Formula	System	Method	Remark	NQCC C_Q for ¹⁷O [MHz]	η (EFG)
amorphous form of InGaZnO4	O atom (bonded to 2 In and 1 Ga; 2.87 Å from the defect) at an O vacancy holding one H (charge -1; as H on metal; the missing O was bonded to 3 In and 1 Zn; nearest metals Zn at 1.6 Å, In at 1.9 Å, In at 2.4 Å, In at 2.4 Å and Ga at 3.5 Å)	DFT-r2SCAN	such values missed their lab check; a learned potential made the glass; metals trap two of the electrons, and in HSE06 such forms are almost never as stable as charge +1	5.16	0.58